According to PBEsol, scheelite-type LuVO4 [I4_1/a, #88] (under biaxial strain of -3.6% in the (110) plane, other dimensions fixed) has an electron band mass of 2.23 m_e.
At the PBEsol level, TiCu2Al4 [R-3m, #166] shows an electronic density of states near the Fermi level (within about 0.2 eV) of 0.339 states/eV per atom.
According to LDA, CoNi [P4/nmm, #129] has a volume of 10.0 Å^3/atom.
At the r²SCAN level, Zr6Co4AgAu [I4/mmm, #139] (ε_[001] = +0.5%, uniaxial) shows an electronic density of states near the Fermi level (within about 0.4 eV) of 1.097 states/eV per atom, an E(ε) − E(0) of 0.097 meV/atom and a σ_uniaxial (tensile > 0) of 0.232 GPa.